Calculated properties

When the (201) surface of TlEuMo2O8 in P4/nnc (ending in O (out of Mo2O2) over Tl (out of TlEu), O, half a plane of Mo2O2, O, O, Eu (out of TlEu), O, O, O, Mo2O (out of Mo2O2) and O, from the bulk band edges) is calculated with HSE, the electron affinity χ is 5.34 eV. When the cubic BiPdSe (100) surface in P2₁3, cubic (BiSe-terminated, with Pd beneath) is calculated with r²SCAN, the mean in-plane tensile surface stress is 1.2 N/m. We ran r2SCAN+U on a configurationally random alloy of LaVₓY₁₋ₓO₃ (x = 0.875) in P2₁/c, monoclinic and found that its mixing enthalpy is 21.8 meV/atom, its regular-solution coefficient of the mixing energy is 0.998 eV per shared site, its mass density is 6.40 g/cc and its excess volume relative to Vegard's law is 0.6 %. We ran r²SCAN on the tetragonal PtZn₅Zr (001) surface in P4/mmm, tetragonal (terminated by 2 Zn, with Pt beneath and, on the other side, ZrZn-terminated, with 2 Zn beneath) and found that its average surface energy is 1.43 J/m2 and its average isotropic surface stress (positive = tensile) is 0.9 N/m. We ran r2SCAN with HSE06 band edges on a missing selenium atom in monoclinic O₂ScSeY in P2₁/m, monoclinic (remark: further charges may be stable) and found that its number of unpaired electrons in the +2 charge state is 0.00, its number of unpaired electrons in the +1 charge state is 1 and its number of unpaired electrons in the 0 charge state is 0.00. When substitutional arsenic on the sulfur site in monoclinic barium hexathiohypodiphosphate in P2₁/c, monoclinic (site 4e at 0.31 0.53 0.25) is calculated with r2SCAN+rVV10 with HSE06 band edges, the ZPL (e⁻ capture at q = 0) is 2.36 eV, the reorganisation energy λ for electron capture by a centre of charge 0 is 0.47 eV, the avg. phonon energy (e⁻ capture at q = 0) is 37 meV, the S (Huang–Rhys, lower bound) for e⁻ capture at q = 0 is 12.8, the classical nonradiative multiphonon (NMP) barrier for electron capture in charge state 0 is 1.93 eV and the PL band maximum ħω_max for radiative capture of a CBM electron in charge state 0 is 1.90 eV. When rhombohedral Ba₃In₄O₉ in R32, rhombohedral is calculated with r²SCAN, the calculated electronic band gap is 2.26 eV. We ran HSE on a copper self-interstitial in delafossite copper indium oxide in R3̄m, rhombohedral and found that its (0/+) charge transition level above the VBM is 1.59 eV and its (0/+) charge transition level below the CBM is 0.10 eV. When Se on Cd's site in Cd5SeS4 in R3m (site 3a at 0 0 0.8) is calculated with r2SCAN+rVV10 with HSE06 band edges (remark: further charges may be stable), the ZPL (e⁻ capture at q = +1) is 1.37 eV, the reorganisation energy λ for electron capture by a centre of charge +1 is 0.60 eV, the avg. phonon energy (e⁻ capture at q = +1) is 24 meV, the S (Huang–Rhys, lower bound) for e⁻ capture at q = +1 is 25.1, the classical nonradiative multiphonon (NMP) barrier for electron capture in charge state +1 is 0.25 eV and the PL band maximum ħω_max for radiative capture of a CBM electron in charge state +1 is 0.77 eV. When a tellurium antisite on the cadmium site in tetragonal Cd₅S₄Te in I4̄m2, tetragonal (site 2a at 0 0 0, in the growth that favours it most) is calculated with r2SCAN+rVV10 with HSE06 band edges (remark: further charges may be stable), the ΔH_f (E_F = E_VBM + E_g/2) is 2.09 eV. When the double perovskite strontium nickel molybdate (100) surface in I4/m, tetragonal (O-terminated, with O beneath) is calculated with r2SCAN+U, the occupied surface-state level above the bulk VBM is 0.48 eV and the mean in-plane tensile surface stress is 0.4 N/m. We ran DD-RSH-CAM on substitutional silicon on the phosphorus site in orthorhombic germanium diphosphide in Pbam, orthorhombic (site 4h at 0.11 0.61 0.5) and found that its (-/0) charge transition level above the VBM is 0.83 eV and its (-/0) charge transition level below the CBM is 0.81 eV.